Simulation summary

According to PBE, CoInO3 (space group P6_3/mmc, #194) has a density of electronic states g(E) within roughly 0.4 eV on either side of the Fermi level of 0.600 states/eV per atom, a near-EF spin polarization of -73.94 % and a largest atomic spin magnetic moment of 1.421 μB.
Experiment gives LuO4Ta (phase not stated) a density of 9.75 g/cm³. At the LDA level, LuO4Ta (space group Pc, #7) shows a cell length a of 5.103 angstrom, a b lattice parameter of 5.033 angstrom, a cell parameter along the c axis of 5.454 angstrom, a crystal density of 10.00 g/cm^3, a ⟨dNN⟩ of 1.942 angstrom and a ∠(a, c) of the conventional cell of 95.42 °.
At the r2SCAN level, the point defect V_C^× (site 1 of 2) in CSi2 (space group P3m1, #156) (24-atom supercell) (remark: doubtful: the cells may differ in a second way, such as a distortion that only some of them made, so their differences needn't come from the stated change) shows a density of electronic states g(E) within roughly 0.4 eV on either side of the Fermi level of 0.116 states/eV per atom.
According to r2SCAN+D3(BJ), the point defect V_H^× in HLuS (space group P4/nmm, #129) (24-atom simulation cell, with respect to the elemental phases) has an E_form of 1.33 eV.